Calculations on Cu2MnSbS4 (I-42m, tetragonal) with r²SCAN yield an energy of formation of -0.4 eV/atom.

With r²SCAN, we obtain for YPd5As2 (Immm) an energy of formation of -0.7 eV/atom.

With r²SCAN, we obtain for Ti2PTe (R3m, rhombohedral) an energy of formation of -1.0 eV/atom.

Calculations on Nb6Mo5Al (Immm, orthorhombic) with r²SCAN yield an energy of formation of -0.2 eV/atom.

Calculations on Y2MgTe3 (R-3c, rhombohedral) with r2SCAN+rVV10 yield an energy of formation of -1.3 eV/atom.

With r²SCAN, we obtain for CaYPd4 (F-43m, cubic) an energy of formation of -0.8 eV/atom.

Calculations on Zr3Ru5Si2 (P4/mbm) with r²SCAN yield an energy of formation of -0.8 eV/atom.

Calculations on Na2Sn5Br12 (C2/m, monoclinic) with r2SCAN+rVV10 yield an energy of formation of -1.0 eV/atom.

With r²SCAN, we obtain for Sc6Co5Pt (Cmmm, orthorhombic) an energy of formation of -0.5 eV/atom.

With r²SCAN, we obtain for YVB4 (Pbam, orthorhombic) an energy of formation of -0.8 eV/atom.

With r²SCAN, we obtain for NiZr2Se4 (Cm, monoclinic) an energy of formation of -1.3 eV/atom.

Calculations on Mn2CoPd (P4/mmm, tetragonal) with r²SCAN yield an energy of formation of -0.3 eV/atom.

With r²SCAN, we obtain for Zr2TiPt4Sb4 (I-42m, tetragonal) an energy of formation of -1.0 eV/atom.

With r²SCAN, we obtain for YPt2AlSi (P4/nmm, tetragonal) an energy of formation of -1.2 eV/atom.

Calculations on ZnTaNbO6 (P21212, orthorhombic) with r²SCAN yield an energy of formation of -2.7 eV/atom.

Calculations on CrNi12Al3 (P4/mmm, tetragonal) with r²SCAN yield an energy of formation of -0.3 eV/atom.

Calculations on RbHgAuS2 (P2/c, monoclinic) with r2SCAN+rVV10 yield an energy of formation of -0.6 eV/atom.

Calculations on Ba2Pd4SnBi3 (P-4m2, tetragonal) with r2SCAN+rVV10 yield an energy of formation of -0.7 eV/atom.

With r²SCAN, we obtain for Co2As (Fm-3m, cubic) an energy of formation of 0.0 eV/atom. Experimentally, Co2As (phase not stated) has a formation enthalpy of -39.7 kJ/mol (298.15 K).

Calculations on Na3GaF6 (R-3, rhombohedral) with r²SCAN yield an energy of formation of -3.0 eV/atom.

With r²SCAN, we obtain for BaCa14Y (Amm2) an energy of formation of 0.0 eV/atom.

With r²SCAN, we obtain for CuZnGa3 (P-1, triclinic) an energy of formation of 0.0 eV/atom.

Calculations on Rb2CuNiCl6 (I4/mmm) with r2SCAN+U yield an energy of formation of -1.4 eV/atom.

With r²SCAN, we obtain for MoNi3Pt12 (P4/mmm, tetragonal) an energy of formation of -0.1 eV/atom.